When Ti₄WC₄ (I4/m) is calculated with DFT (PBEsol), the shear modulus is 156 GPa and the Young's modulus is 386 GPa.

When La₂Au₂Cd (P4/mbm) is calculated with DFT (r2SCAN), the shear modulus is 21 GPa and the Young's modulus is 58 GPa.

When FeVO4 (Cmcm) is calculated with DFT (r2SCAN), the shear modulus is 56 GPa and the Young's modulus is 141 GPa.

When Ba₂CoH₆ (Fm3̄m) is calculated with DFT (r2SCAN), the shear modulus is 22 GPa and the Young's modulus is 57 GPa.

When Mn2FeGa3 (C2/m) is calculated with DFT (r2SCAN), the shear modulus is 64 GPa and the Young's modulus is 162 GPa.

When ZnAl2GeN4 (I-42m) is calculated with DFT (r2SCAN), the shear modulus is 117 GPa and the Young's modulus is 294 GPa.

When SbSe₂ (C2/m) is calculated with DFT (r2SCAN), the shear modulus is 10 GPa and the Young's modulus is 27 GPa.

When Li₂InBi (Fm3̄m) is calculated with r2SCAN+rVV10, the shear modulus is 24 GPa and the Young's modulus is 58 GPa.

We ran DFT (r2SCAN) on AlSbO4 (Cmmm) and found that its shear modulus is 135 GPa and its Young's modulus is 337 GPa.

We ran r2SCAN+U on V4O7 (P-1) and found that its shear modulus is 92.4 GPa and its Young's modulus is 243 GPa.

When Ca₂PbO₄ (Pbam) is calculated with DFT (r2SCAN), the shear modulus is 59 GPa and the Young's modulus is 152 GPa.

When Mg₃Ag₇Hg₂ (P4/mmm) is calculated with DFT (r2SCAN), the shear modulus is 16 GPa and the Young's modulus is 45 GPa.

We ran DFT (r2SCAN) on Sc₄SiS₃ (Cmmm) (spin-unpolarized) and found that its shear modulus is 65 GPa and its Young's modulus is 159 GPa.

We ran DFT (r2SCAN) on V₃Mo₂B₆ (Cmmm) and found that its shear modulus is 223 GPa and its Young's modulus is 538 GPa.

When Li4Ca2MgSi2N6 (C2/m) is calculated with DFT (r2SCAN), the shear modulus is 90 GPa and the Young's modulus is 212 GPa.

We ran DFT (r2SCAN) on Pt₅AlSb (P4/mmm) and found that its shear modulus is 70.9 GPa and its Young's modulus is 190 GPa.